Computed values

According to DFT-PBEsol, a (110)-oriented WMn2Ga surface (P4/mmm, #123) (4.2 Å film) has a density of states within about 0.2 eV of the Fermi level of 0.563 states/eV per atom, a spin polarisation near the Fermi level of -27.88 % and a largest spin moment on one atom of 1.854 μB.

At the DFT (r2SCAN) level, gallium at the zinc position in CaMgZn2Al2 (P-3m1, #164) (1 in 12) shows a density of states within about 0.4 eV of the Fermi level of 0.341 states/eV per atom.